Computed values

Calculations on the reaction (Cp)* → cyclo[CCHCHCHCH]* + H* on Si-terminated TiSi(210) (axes b < c < a) with r²SCAN+rVV10//rev-vdW-DF2 (remark: not checked against measurements) yield a ΔE_r (each adsorbed species calculated separately) of -0.07 eV.
With rev-vdW-DF2, we obtain for *NO → *N + *O on the mixed N/Ti-terminated TiN(100) surface (remark: not checked against measurements) a ΔE_r (each adsorbed species calculated separately) of -1.08 eV.
With r²SCAN+rVV10//rev-vdW-DF2, we obtain for MoF5* + Si* → MoF4* + SiF* on Si-terminated tetragonal MoSi2(112) (remark: this method puts whole depositions too far uphill; the surface itself rearranges) a ΔE_r (each adsorbed species calculated separately) of -0.37 eV.
With rev-vdW-DF2, we obtain for Al(N(CH3)2)3I → Al(N(CH3)2)3 + I (all species adsorbed, Al3Ti(110), Al termination) (remark: this method puts whole depositions too far uphill) a ΔE_r (each adsorbed species calculated separately) of -0.46 eV.
With RPBE//rev-vdW-DF2, we obtain for the decomposition of adsorbed MoO(acac) to adsorbed Mo(acac) and an adsorbed O atom on Mo(110) (acac: acetylacetonate) (remark: this method puts whole depositions too far uphill) a ΔE_r (each adsorbed species calculated separately) of 0.15 eV.
With PBE0-D3(BJ) on r²SCAN+rVV10 geometries, we obtain for the reaction Si-N + H2O → Si-OH + H-N of one molecule with one Si-N bond in a-SiCN:H with 21 at.% H (modeled as Si46N32C26H28) (at one 1.79 Å bond picked for a low transition state and for a low product, with the attacked Si bonded to 1 H and 3 N, and the leaving N to 3 Si at angles of 89° and 120° to the bond) (remark: the same calculation in r2SCAN+rVV10 missed its lab check on reaction energies; the glass is a bond-switching model; this glass's gap and easiest reactions may be those of defects) a reaction energy relative to the gas-phase molecule and the pristine glass (negative = exothermic) of -1.73 eV.
With optB88-vdW//r²SCAN+rVV10, we obtain for the reaction [C4H9S]* + AlCl3 → Cl* + [C4H9S]AlCl2* at a full inhibitor layer of butanethiol (bound by BuSH → C4H9S* + ½ H2; 5.7 per nm²), less one molecule per cell, on clean (0001) surface of ruthenium (1.57 nm² supercell) (remark: not checked against measurements) an energy of the adsorbed products relative to the separated reactants of -1.49 eV.
Calculations on ZnCl_ads + H_ads → Zn_ads + HCl_ads on the (0001) surface of cobalt with r²SCAN+rVV10//rev-vdW-DF2 (remark: this method puts whole depositions too far uphill) yield a ΔE_r (each adsorbed species calculated separately) of 1.79 eV.
Calculations on the reaction AlH2Cl* → AlHCl* + H* on Al/Rh-terminated RhAl(110) with r²SCAN+rVV10//rev-vdW-DF2 (remark: this method puts whole depositions too far uphill; a bond is so stretched that an adsorbate may be little more than its pieces) yield a ΔE_r (each adsorbed species calculated separately) of -0.15 eV.
With optB88-vdW//rev-vdW-DF2, we obtain for the reaction CH2C(O)CHCCHC* → CCHCCHCO* + CH2* on Ir(111) (remark: not checked against measurements) a ΔE_r (each adsorbed species calculated separately) of 0.20 eV.
Calculations on the reaction N-H* + Mo(NMe2)4 → N-Mo(NMe2)3* + HNMe2 (Mo(NMe2)4 = tetrakis(dimethylamido)molybdenum) at a full inhibitor layer of acetic acid (bound by AcOH + NH2* → C2H3O2* + NH3; 4.3 per nm²) on amorphous Si3N4 with 4.3 NH2 and 4.3 NH per nm² (1.16 nm² cell) with optB88-vdW//r²SCAN+rVV10 (remark: not checked against measurements; its edge-sharing tetrahedra may be unusually reactive; its electronic state is in doubt; one patch of a glass that a learned potential made; the slab has a lower form) yield an energy of the adsorbed products relative to the separated reactants of 0.51 eV and an energy of the separated products relative to the separated reactants of 0.38 eV.
Calculations on the reaction H2* + Cl* → HCl* + H* on Ni/Si-terminated NiSi(111) with optB88-vdW//rev-vdW-DF2 (remark: not checked against measurements) yield a ΔE_r (each adsorbed species calculated separately) of 0.78 eV.
With HSE06-D3(BJ)//r²SCAN+rVV10, we obtain for the reaction Hf(NMe2)4 → Hf(NMe2)3* + NMe2* (Hf(NMe2)4 = tetrakis(dimethylamido)hafnium) on amorphous Ta2O5 with 4.7 OH/nm² (1.27 nm² supercell) (remark: not checked against measurements; one patch of a glass that a learned potential made; the slab has a lower form) an energy of the adsorbed products relative to the separated reactants of -2.15 eV.
Calculations on the reaction [C4H9O3P]H* + MoCl5 → [C4H9O3P]MoCl4* + HCl at a full inhibitor layer of butylphosphonic acid (bound by BuPO3H2 + OH* → PC4H10O3* + H2O; 3.3 per nm²), less one molecule per cell, on amorphous HfO2 with 6.7 OH/nm² (1.19 nm² supercell) with r²SCAN+rVV10 (remark: not checked against measurements; one patch of a glass that a learned potential made) yield an energy of the separated products relative to the separated reactants of -0.12 eV.
With rev-vdW-DF2, we obtain for CH3CHCH2* → CH3CHCH* + H* on C49 TiSi2(021) (Si-terminated, a < c < b setting) (remark: not checked against measurements) a ΔE_r (each adsorbed species calculated separately) of -0.19 eV.
Calculations on the reaction Ru(EtCp)(NC4H4) → C11H12NRu* + H* (by C-H scission; Ru(EtCp)(NC4H4) = (ethylcyclopentadienyl)(pyrrolyl)ruthenium) on amorphous MoO3 with 4.1 OH per nm² (a model of molybdenum's native oxide) (1.46 nm² cell) with rev-vdW-DF2//r²SCAN+rVV10 (remark: not checked against measurements; one patch of a glass that a learned potential made) yield an energy of the adsorbed products relative to the separated reactants of -0.59 eV.